{"compound": "BiSb3Te6", "system": "Ti substituting for Sb (site 1 of 3) in a sheet, 1 in 6", "method": "DFT (PBEsol)", "cell spin magnetic moment [μ_B]": 1, "maximum local spin moment [μ_B]": 0.655}
{"compound": "soda niter (NaNO3)", "system": "neutral N monovacancy, 30-atom supercell", "method": "RPBE", "cell spin magnetic moment [μ_B]": 1, "maximum local spin moment [μ_B]": 0.369}
{"compound": "trigonal IrPt2Cu3", "space_group": "P3m1", "system": "Pt-site Ga (next to 6 Cu and 6 Pt), doped with 25% gallium", "method": "DFT (r2SCAN)", "remark": "doubtful", "cell spin magnetic moment [μ_B]": 1.829}
{"compound": "rhombohedral Al2O3", "space_group": "R3m", "system": "neutral Al monovacancy (5-fold site), 35-atom supercell", "method": "DFT (PBEsol)", "cell spin magnetic moment [μ_B]": 2.971, "maximum local spin moment [μ_B]": 0.389}
{"compound": "rhombohedral Sc2O3", "space_group": "R-3c", "system": "Sc-site Pb, doped with 6.25% lead", "method": "DFT (PBE)", "cell spin magnetic moment [μ_B]": 1, "maximum local spin moment [μ_B]": 0.140}
{"compound": "K2PtCl4", "space_group": "P4/mmm", "system": "Se substituting for Cl, 1 in 16", "method": "DFT (r2SCAN)", "cell spin magnetic moment [μ_B]": 1, "maximum local spin moment [μ_B]": 0.308}
{"compound": "HfZr3O8", "space_group": "Amm2", "system": "Nb substituting for Zr (site 2 of 2), 1 in 6", "method": "revPBE", "cell spin magnetic moment [μ_B]": 1, "maximum local spin moment [μ_B]": 0.750}
{"compound": "cubic NiN2O6", "space_group": "Pa-3", "system": "neutral O monovacancy, 36-atom supercell", "method": "DFT (PBE)", "cell spin magnetic moment [μ_B]": 8, "maximum local spin moment [μ_B]": 1.584}
{"compound": "β-Si3N4", "space_group": "P63/m", "system": "neutral N vacancy (site 1 of 2), 28-atom cell", "method": "DFT (PBE)", "remark": "doubtful", "cell spin magnetic moment [μ_B]": 0.999}
{"compound": "MgScGaO4", "space_group": "R3m", "system": "neutral Sc vacancy, 28-atom cell", "method": "DFT (PBEsol)", "cell spin magnetic moment [μ_B]": 3.001, "maximum local spin moment [μ_B]": 0.518}
{"compound": "cubic AlP", "system": "neutral Al monovacancy, 54-atom supercell", "method": "DFT (PBE)", "remark": "doubtful: the moment doesn't fit the electron count, so bands are partly filled on this k-mesh", "cell spin magnetic moment [μ_B]": 1.248, "maximum local spin moment [μ_B]": 0.117}
{"compound": "trigonal InScAlN3", "space_group": "P3m1", "system": "N-site O (next to 3 In and 3 Sc), doped with 16.7% oxygen", "method": "DFT (PBE)", "remark": "doubtful", "cell spin magnetic moment [μ_B]": 0.249, "maximum local spin moment [μ_B]": 0.079}
{"compound": "tetragonal ordered K0.5Na0.5BrF4", "space_group": "I422", "system": "neutral Li interstitial, 24-atom supercell", "method": "revPBE", "cell spin magnetic moment [μ_B]": 1, "maximum local spin moment [μ_B]": 0.278}
{"compound": "hexagonal GaVC2", "space_group": "P63mc", "system": "Ga-site Hg, doped with 25% mercury", "method": "DFT (r2SCAN)", "cell spin magnetic moment [μ_B]": 0.919, "maximum local spin moment [μ_B]": 0.343}
{"compound": "tetragonal Sr2GaTaO6", "space_group": "I4/m", "system": "O-site Cl (6-fold site), 1 out of 24", "method": "DFT (r2SCAN)", "remark": "doubtful", "cell spin magnetic moment [μ_B]": 0.999}
{"compound": "orthorhombic ordered Ba0.5Sr0.5TiO3", "space_group": "Imm2", "system": "neutral Ti monovacancy, 30-atom supercell", "method": "DFT (PBE)", "cell spin magnetic moment [μ_B]": 4, "maximum local spin moment [μ_B]": 0.391}
{"compound": "ZrSnC2", "space_group": "P3m1", "system": "neutral Zr vacancy (site 3 of 4), 48-atom cell", "method": "r2SCAN+D3(BJ)-ATM", "remark": "doubtful: the moment doesn't fit the electron count, so bands are partly filled on this k-mesh", "cell spin magnetic moment [μ_B]": 0.659, "maximum local spin moment [μ_B]": 0.155}
{"compound": "trigonal ordered Sn0.2Si0.8C", "space_group": "P3m1", "system": "neutral Si monovacancy (site 3 of 4), 30-atom supercell", "method": "DFT (PBE)", "remark": "doubtful: the moment doesn't fit the electron count, so bands are partly filled on this k-mesh", "cell spin magnetic moment [μ_B]": 2.641, "maximum local spin moment [μ_B]": 0.348}
{"compound": "monoclinic Al2Se3", "space_group": "Cc", "system": "Se-site As (site 1 of 3), 1 out of 18", "method": "PBE+D3(BJ)", "cell spin magnetic moment [μ_B]": 1, "maximum local spin moment [μ_B]": 0.805}
{"compound": "rhombohedral ordered In0.4Ga0.6N", "space_group": "R3m", "system": "neutral N monovacancy (site 5 of 5), 30-atom supercell", "method": "DFT (PBE)", "remark": "doubtful", "cell spin magnetic moment [μ_B]": 0.095, "maximum local spin moment [μ_B]": 0.038}
{"compound": "hexagonal Li2MgPb", "space_group": "P63/mmc", "system": "neutral Li-on-Pb antisite defect, 24-atom supercell", "method": "r2SCAN+rVV10", "remark": "doubtful: the moment doesn't fit the electron count, so bands are partly filled on this k-mesh", "cell spin magnetic moment [μ_B]": 1.518, "maximum local spin moment [μ_B]": 0.027}
{"compound": "rhombohedral ordered Mg0.5Cd0.5SnO3", "space_group": "R3", "system": "Sn-site In (site 1 of 2), 1 out of 8", "method": "RPBE", "cell spin magnetic moment [μ_B]": 0.999, "maximum local spin moment [μ_B]": 0.083}
{"compound": "orthorhombic ordered Ge0.25Si0.75O2", "space_group": "Cmmm", "system": "neutral Si monovacancy (site 2 of 2), 24-atom supercell", "method": "DFT (PBE)", "remark": "doubtful: the moment doesn't fit the electron count, so bands are partly filled on this k-mesh", "cell spin magnetic moment [μ_B]": 3.096, "maximum local spin moment [μ_B]": 0.491}
{"compound": "ZrTiO4", "space_group": "C2/m", "system": "N substituting for O (site 1 of 4), 1 in 24", "method": "DFT (PBEsol)", "cell spin magnetic moment [μ_B]": 1, "maximum local spin moment [μ_B]": 0.459}
{"compound": "BiSbTe3", "system": "Sb-site Sn in a sheet, 1 out of 4", "method": "DFT (PBE)", "remark": "doubtful", "cell spin magnetic moment [μ_B]": 0.000, "maximum local spin moment [μ_B]": 0.000}
{"compound": "trigonal Zn3In2S6", "space_group": "P3m1", "system": "neutral In monovacancy (6-fold site), 33-atom supercell", "method": "r2SCAN+D3(BJ)", "remark": "doubtful: the moment doesn't fit the electron count, so bands are partly filled on this k-mesh", "cell spin magnetic moment [μ_B]": 1.933, "maximum local spin moment [μ_B]": 0.293}
{"compound": "MnTiO3-I", "system": "Ti-site Fe, 1 out of 8", "method": "DFT (PBEsol)", "remark": "doubtful: the moment doesn't fit the electron count, so bands are partly filled on this k-mesh", "cell spin magnetic moment [μ_B]": 5.252, "maximum local spin moment [μ_B]": 3.776}
{"compound": "orthorhombic Th2CeO6", "space_group": "Immm", "system": "neutral Ce monovacancy, 36-atom supercell", "method": "DFT (PBEsol)", "cell spin magnetic moment [μ_B]": 4, "maximum local spin moment [μ_B]": 0.362}
{"compound": "cubic Y3TlZnP4", "space_group": "P-43m", "system": "neutral Y monovacancy, 36-atom supercell", "method": "DFT (PBE)", "remark": "doubtful", "cell spin magnetic moment [μ_B]": 0.902}
{"compound": "trigonal CoNiAl", "space_group": "P3m1", "system": "neutral Ni monovacancy, 27-atom supercell", "method": "DFT (PBEsol)", "remark": "doubtful", "cell spin magnetic moment [μ_B]": 11.04}
{"compound": "Mo4S3Se4Te", "space_group": "P3m1", "system": "neutral S vacancy (site 1 of 3), 48-atom cell", "method": "r2SCAN+rVV10", "remark": "doubtful", "cell spin magnetic moment [μ_B]": 0.148, "maximum local spin moment [μ_B]": 0.042}
{"compound": "tetragonal KAuF4", "space_group": "I4/mcm", "system": "neutral interstitial F, 24-atom supercell", "method": "DFT (PBE)", "cell spin magnetic moment [μ_B]": 1, "maximum local spin moment [μ_B]": 0.406}